DFT results

- Ba$_4$Sc$_3$UO$_{12}$ (barium scandium uranium oxide) in Im$\bar{3}$m, No. 229: r2SCAN meta-GGA mean Bader charge (Ba) 1.59 e, mean Bader charge (Sc) 2.09 e, mean Bader charge (U) 2.91 e, mean Bader charge (O) -1.29 e
- LiCuCl$_4$ (lithium copper chloride) in P2$_1$/c, No. 14: r2SCAN+rVV10 volume 20 Å³/atom
- La3ZnAl in Cmcm: r2SCAN meta-GGA formation energy -0.3 eV/atom
- Ba2Sr2Pt in C2/m: r2SCAN+rVV10 shear modulus 5.9 GPa, Young's modulus 15.3 GPa, Poisson ratio 0.31, density 4.35 g/cm³, hydrostatic bulk modulus 13.2 GPa, universal anisotropy index 4.3